Crystal  Case  Functional  Remark  Result
bulk GaP (F-43m) in which 3.12% of the gallium sites are occupied by germanium (impurity density 7.7×10²⁰ cm⁻³)  periodic charge-neutral doping, pristine r2SCAN lattice constants, SOC not included  TASK on r2SCAN geometries  not checked against measurements; its carriers are neither clearly free nor bound  L-valley offset from the conduction band edge in the undoped material 0.232 eV; Γ-valley energy relative to the conduction band minimum in the undoped host 0.796 eV
bulk GaP (F-43m) in which 3.12% of the gallium sites are occupied by cadmium (impurity density 7.7×10²⁰ cm⁻³)  periodic charge-neutral doping, pristine r2SCAN lattice constants, SOC not included  TASK on r2SCAN geometries  not checked against measurements  L-valley offset from the conduction band edge in the undoped material 0.232 eV; dopant-induced change in the L-valley offset from the conduction band edge -0.018 eV; Γ-valley energy relative to the conduction band minimum in the undoped host 0.797 eV; Gamma-valley energy shift with respect to the CB edge due to doping 0.011 eV
GaSb (F-43m) with Si on 3.12% of the Ga sites (5.5×10²⁰ cm⁻³)  periodic array of neutral dopants, at the undoped r2SCAN+rVV10 lattice, no spin-orbit coupling  r²SCAN  not checked against measurements  L-valley offset from the conduction band edge in the undoped material 0.194 eV; dopant-induced change in the L-valley offset from the conduction band edge -0.001 eV; EΔ − E_CBM (undoped, valley at k = 0.81 kX) 0.557 eV; dopant-induced change in the offset from the band edge of the conduction valley at 0.81 of the Γ–X line 0.017 eV